Calculated properties

At the PBEsol level, Ir2CuSn [Fm-3m] (remark: without LO-TO splitting) shows an ω_max(Γ) of 202 cm⁻¹.
According to PBEsol, KLiS [P6̄m2, hexagonal] (remark: without LO-TO splitting) has an ω_max(Γ) of 408 cm⁻¹.
According to PBEsol, Sr₂BaGa [P4mm, tetragonal] (remark: without LO-TO splitting) has an ω_max(Γ) of 115 cm⁻¹.
At the SevenNet-0 (machine-learned potential) level, SnSi3 [Cm] (+3% biaxial strain in the (001) plane, other dimensions held) (remark: without LO-TO splitting) shows an ω_max(Γ) of 401 cm⁻¹.
According to rVV10, ZrTiSe₄ [C2/m, monoclinic] (remark: without LO-TO splitting) has an ω_max(Γ) of 257 cm⁻¹.
According to MACE-MPA-0 (machine-learned potential), VNb₂C₂ [R3̄m, rhombohedral] (remark: without LO-TO splitting) has an ω_max(Γ) of 643 cm⁻¹.
According to PBEsol, GaAl2P3 [Immm] (remark: without LO-TO splitting) has an ω_max(Γ) of 311 cm⁻¹.
According to HSE06, B2 LuZn (remark: without LO-TO splitting) has an ω_max(Γ) of 141 cm⁻¹.